According to rev-vdW-DF2, the band of the antisymmetric C-H stretch of CH3 bonded to O (4 modes per cell) at the reacting site after the step O-Hf(OMe)3* → O-HfH(OMe)2* + H2C=O (earlier: Hf(OMe)4 monomer binds at O-H and loses OMe as MeOH) on OH-terminated α-cristobalite SiO2(101) with 4.9 single Si-OH groups per nm² (cell area 1.6 nm²) (remark: the product may have lower forms) has a ⟨d⟩ of the stretching bonds of 1.103 Å. At the PBEsol ΔSCF on r²SCAN+rVV10 geometries level, a Si atom (in C4H12NSi; bonded to N and 2 C, and to C of the surface) of reacted SiMe3(NMe2) (split into C4H12NSi (on C) and CH3 (on C)) on bare diamond(100), with symmetric dimers (2×1) (surface coverage 0.99 nm⁻²) (remark: not checked against measurements; other products may be lower) shows a Si 2p3/2 core-level shift relative to Si bonded to N and 3 C in gas-phase SiMe3(NMe2) of 0.51 eV. According to G0W0@ωB97X-D3(BJ)//ωB97X-D3(BJ), gaseous AlF3(SMe2) (name: (dimethyl sulfide)trifluoroaluminium) (remark: not checked against measurements) has a vertical ionization energy from occupied level 2 (counted from the HOMO, degenerate levels as one) of 13.1 eV, a vertical ionization energy from occupied level 3 (counted from the HOMO, degenerate levels as one) of 13.9 eV, a vertical ionization energy from occupied level 4 (counted from the HOMO, degenerate levels as one) of 14.3 eV, a vertical ionization energy from occupied level 5 (counted from the HOMO, degenerate levels as one) of 14.3 eV, a vertical ionization energy from occupied level 6 (counted from the HOMO, degenerate levels as one) of 14.6 eV and a vertical ionization energy from occupied level 7 (counted from the HOMO, degenerate levels as one) of 14.9 eV. According to r2SCAN, interstitial O near the interface of amorphous Al2O3 on amorphous SiO2 (2.7 Å into the amorphous Al2O3 from interface 1, bonded to 1 Al + 1 Si at charge 0, bonded to 3 Al at charge -2) (remark: one site in one model; one charge is only metastable; includes a wider rearrangement of the stack; not converged with the cell's size; its depth differs with its charge; the same calculation in HSE06 missed its lab check) has a (-1/-2) charge transition level above the a-Al2O3 VBM of -0.29 eV. According to r²SCAN+rVV10, RuCp2 adsorbed on fluorinated wurtzite ZnO(0001), with 5.6 bridging F per nm² (intact molecule, surface coverage 0.92 nm^-2) (remark: the slab has an unscreened polarization field; a bond of the surface opens) has an E_def(surface) of 0.39 eV, an adsorbate deformation energy of 0.03 eV, an interaction energy of adsorbate and substrate frozen in their adsorbed geometries of -1.73 eV and a nonlocal dispersion contribution to the adsorption energy of -0.54 eV. According to r²SCAN ΔSCF on r²SCAN+rVV10 geometries, a Cl atom (bonded to Al, and to W of the surface) of intact adsorbed AlMe2Cl on bare (110)-oriented tungsten surface (surface coverage 0.88 nm⁻²) (remark: not checked against measurements; at best metastable, as a reacted form is lower) has a core-level Cl 2p3/2 binding-energy shift (relative to Cl bonded to Al in gaseous AlMe2Cl, after adding the adsorbate-free surface's work function) of -1.49 eV, an initial-state part of the Cl 2p3/2 shift (relative to Cl bonded to Al in gaseous AlMe2Cl, after adding the adsorbate-free surface's work function) of 1.57 eV and a final-state (screening) part of the Cl 2p3/2 shift (relative to Cl bonded to Al in gaseous AlMe2Cl, after adding the adsorbate-free surface's work function) of -3.06 eV. According to HISS, near-interface O vacancy in Si2N2O/Si(001) (1.8 Å from interface 2 in a-Si2N2O, coordinated by 2 Si) (remark: one site in one model; shallow levels aren't counted; the defect moves or rebonds away from this site; its rebonding leaves an atom further out short of a bond) has an equilibrium charge state at EF = E_VBM of Si of 1 e. According to r2SCAN, an extra Zr atom in amorphous ZrB2 (relaxed from the largest voids, mean over sites) (remark: not checked against measurements; a learned potential made the glass; the glass settled further at some sites) has a solution energy relative to bulk Zr of 0.58 eV. According to r²SCAN+rVV10, the band of the C-H stretch of CH3 bonded to N (the 2nd highest in wavenumber of 3 such; one mode per cell) at the reacting site after the step Ti(NMe2)4 → Ti(NMe2)3* + NMe2* on Ru(0001), with a quarter layer of O in hcp hollows (2×2) (1.0 nm² cell) (remark: the product may have lower forms) has a ⟨d⟩ of the stretching bonds of 1.116 Å and a bond-parallel Cartesian force constant k∥ between the two bonded atoms of 23.7 eV/Å². At the r²SCAN ΔSCF on r²SCAN+rVV10 geometries level, a C atom (in C9H15Pt; bonded to 2 H and C, and to Pt of the surface) of the adsorbed product of the step Pt(MeCp)Me3 → C9H15Pt* + H* (Pt(MeCp)Me3 dissociates at a C-H bond of the ring's methyl) on bare (111)-oriented platinum surface (surface coverage 0.94 nm⁻²) (remark: its lab check passed, but had no case like this; the program warned about the relaxation's electronic state; the product may have lower forms) shows a BE(C 1s) relative to the Fermi edge with single-line experimental calibration of 283.87 eV. At the r2SCAN level, zinc-doped GaSb (F-43m) with a dopant concentration of 5.5×10²⁰ atoms/cm³ (3.12% of the gallium replaced) (periodically arranged neutral impurities, cell dimensions from r2SCAN+rVV10 for the undoped crystal, no spin-orbit interaction) (remark: not checked against measurements) shows an E_VBM − EF of 0.249 eV and an εc − εF of 0.757 eV. At the r²SCAN on r²SCAN+rVV10 geometries level, a surface O atom (bonded to 2 Hf, and to Mo of the adsorbate; 0.1 Å below the adsorbate-free surface's top heavy atom) beside intact adsorbed MoF6 on hydroxylated monoclinic HfO2(001), with 7.6 bridging OH per nm² (coverage 0.95 per nm²) (remark: at best metastable, as a reacted form is lower) shows a ground-state QTAIM charge of O of -1.10 e and a Bader charge on core-ionised O, counting the hole's positive charge of -0.73 e. At the LAK on r²SCAN geometries level, a Zn atom (bonded to 4 O; 3.83 Å from the defect) at an O vacancy (charge +2; the missing O was bonded to 1 In, 1 Ga and 2 Zn; nearest metals Zn at 2.1 Å, Zn at 2.3 Å, In at 2.4 Å, Ga at 2.4 Å and Zn at 3.3 Å) in amorphous 2:1:3 indium-gallium-zinc oxide (remark: such values missed their lab check; a learned potential made the glass) shows a C_Q(⁶⁷Zn) of 22.4 MHz. At the r²SCAN with HSE06 band edges level, a Rh dopant on a Zn site in orthorhombic ZnMgO2 (#26) (alloy with ordered site occupancies) (remark: less sure for a partly filled d or f shell; an unsure finite-size correction; the host's gap may be too narrow) shows a (+/2+) thermodynamic transition level above the valence band edge of 1.13 eV and a (+/2+) thermodynamic transition level below the conduction band edge of 2.73 eV. At the r²SCAN+rVV10//rev-vdW-DF2 level, dissociation of adsorbed SiH2I2 into SiH2I* and I* on the Co/Si-terminated (100) surface of CoSi at an EtCp precoverage of 1.9 nm⁻² (surface cell area 1.56 nm²) (remark: the same calculation in rev-vdW-DF2 missed its lab check on clean surfaces' barriers; it may split as it lands; the barrier may be too low, as DFT didn't follow the whole path; the slab's lower magnetic state isn't used) shows an activation energy from the adsorbed reactant of 0.81 eV. At the DD-PBE0 on HSE06 geometries level, Pt on Mg's site in MgO (Fm-3m) (charge -1, spin 1/2, about D4h symmetry, nucleus: Mg with 6 O at 2.09 to 2.13 Å, 2.95 Å from the atom with the most spin, mean of 4 alike) shows a ²⁵Mg NQCC of -1.59 MHz and a local spin population from Voronoi analysis of -0.003 electrons. According to optB86b-vdW, AbC CbA-stacked bilayer CdBr2 with antiparallel layer orientation (stacking listed bottom to top, anions in uppercase) (remark: not checked against measurements; sensitive to the choice of valence shells) has a total energy relative to the AbC AcB stacking of 66.84 meV per unit cell and a spacing of the atomic planes bounding the van der Waals gap of 3.804 Å. At the HSE06 on r²SCAN geometries level, heavily thallium-doped InP (F-43m, 1.2×10²¹ dopant atoms/cm³ on 6.25% of the indium sites) (periodically arranged neutral impurities, cell dimensions from r2SCAN+rVV10 for the undoped crystal, no spin-orbit interaction) (remark: this method missed its lab check) shows a calculated bandgap shift upon doping, measured between the host-like band edges of -0.110 eV. At the harmonic transition-state theory on r²SCAN+rVV10//rev-vdW-DF2 level, the reaction Al(CH3)2Cl* → Al(CH3)2* + Cl* on Al/Sc-terminated Al3Sc(111) precovered with 16.4 Al per nm² (1.16 nm² cell) (remark: the same calculation in rev-vdW-DF2 missed its lab check on clean surfaces' barriers; the surface itself rearranges; may be too fast, as any rise to the separated fragments isn't counted) shows a log10 of the reactive sticking probability at 300 °C of 0.0. According to HISS, interstitial N atom in the vicinity of the SiO2/Si3N4 interface (host a-Si3N4, depth from interface 1: 5.9 Å, bonded neighbors: 3 Si at q = +1, 3 Si at q = -1) (remark: one site in one model; the defect moves or rebonds away from this site; the same calculation in HSE06 missed its lab check) has an effective electron correlation energy, U_eff, of the defect in charge state 0 of 0.75 eV. According to r²SCAN+rVV10//rev-vdW-DF2, the reaction Si3H8* → SiH3SiH2SiH2* + H* on Si-terminated PtSi(011) (axes b < a < c) precovered with 5.1 F per nm² (surface cell area 1.58 nm²) (remark: the same calculation in rev-vdW-DF2 missed its lab check on clean surfaces' barriers; it binds differently on the clean surface) has a TS energy shift, covered minus clean surface, gas-referenced of 0.13 eV. At the PBEsol ΔSCF on r²SCAN geometries level, C on Si's site next to F on C's site in 4H-SiC (P63mc) (4H polytype, charge -3, on the Si site with 4 C at 1.89 to 1.90 Å, atom: F with 1 C at 1.42 Å, part of the defect) (remark: such values missed their lab check, which had only other elements) shows a ΔEB(F 1s) relative to F_C (q = +1) of -3.94 eV. According to ωB97M-V//ωB97X-D3(BJ), the gas-phase dissociation Fe(CO)3(thf)⁺ → Fe(CO)2(thf) + CO⁺ (thf: tetrahydrofuran) (remark: not checked against measurements; a ground state's spin is unsure; spin-contaminated) has a dissociation energy at 0 K of 9.69 eV. According to harmonic transition-state theory on rev-vdW-DF2, CH3CC* dissociating to CH2CC* + H* on Al/Cu-terminated η2-CuAl(001) (b < c < a) (remark: this method missed its lab check on barriers) has a log10 of the forward rate constant in s⁻¹ at 200 °C of -1.3, a log10 of the forward rate constant in s⁻¹ at 300 °C of 0.9, a log10 of the forward rate constant in s⁻¹ at 400 °C of 2.4 and a log10 kb (s⁻¹ per site, unit coverages) at 300 °C of 1.8.